Calculated properties

With r2SCAN+rVV10, we obtain for the (100) surface of RuTeS [P21/c] an ionization potential of 4.7 eV.